Relaxed structures from a DFT study of the aqueous cleavage of the W-O bond of WO2(OH)-OWO2OH (a cluster model of WO3) by water (helped by NH3); 3 further explicit waters, hydrolysis

They can include metastable forms and fragments. Learned potentials proposed many of the starting structures.

The products' complex (13 H, 1 N, 11 O and 2 W atoms, singlet), relaxed in B3LYP-D4 in a continuum of water:
27
pbc="F F F"
O -1.863 0.255 -2.296
W -0.762 -1.05 -1.902
O -0.267 -1.687 -3.439
O -2.048 -2.459 -1.491
O 0.793 -0.011 -1.46
W -1.067 2.987 -0.092
O -1.174 4.635 0.497
O -1.865 1.88 1.036
O 0.638 2.475 -0.199
O -1.884 2.868 -1.796
N 1.49 0.993 2.031
O -1.27 -0.667 0.367
O 0.575 -2.576 -0.814
O 2.13 -1.675 1.2
H -2.466 -2.412 -0.617
H 0.718 0.838 -0.966
H 1.149 -2.248 -0.071
H -1.951 1.924 -2.117
H 0.694 0.957 2.678
H 1.735 0.024 1.733
H 2.29 1.419 2.509
H -1.494 0.265 0.637
H -0.582 -0.969 0.981
H 1.225 1.568 1.197
H 0.107 -3.358 -0.483
H 3.059 -1.703 0.916
H 2.086 -2.277 1.961

The products' complex (13 H, 1 N, 11 O and 2 W atoms, singlet), relaxed in B3LYP-D4 in a continuum of water:
27
pbc="F F F"
O 1.531 0.273 -2.199
W 1.422 -1.146 -1.196
O 2.44 -2.333 -1.961
O -0.397 -1.608 -1.343
O 2.156 -0.542 0.424
W 0.132 2.609 1.124
O -0.059 3.7 2.485
O -1.043 1.277 1.241
O 1.769 1.918 1.163
O -0.144 3.583 -0.462
N -0.669 -1.328 2.158
O -2.14 0.36 -1.085
O 1.053 -2.987 0.474
O -0.547 2.096 -2.579
H -1.1 -0.892 -1.291
H 2.037 0.425 0.697
H 0.64 -3.784 0.101
H -0.283 3.058 -1.321
H -0.063 -1.912 1.55
H -0.255 -1.276 3.095
H -1.595 -1.763 2.23
H -1.87 0.715 -0.202
H -3.089 0.168 -1.029
H -0.77 -0.358 1.77
H 1.864 -3.293 0.912
H -1.26 1.531 -2.206
H 0.239 1.507 -2.552
